A Zr atom (bonded to 7 O at 1.99 to 2.71 Å; 6.9 Å from the defect's centre; 1.3 Å into the orthorhombic Hf0.5Zr0.5O2 from the interface) at interstitial H (charge +1; 1.0 Å into the amorphous SiO2 from the interface) in a stack of o-phase Hf0.5Zr0.5O2(100) on an amorphous SiO2 layer was studied in HSE06 ΔSCF (remark: atoms' shifts narrowly missed their lab check; one small model of the interface; the alloy is an ordered stand-in), where its defect-induced shift in the Zr 3d binding energy of the same atom equals 0.14 eV.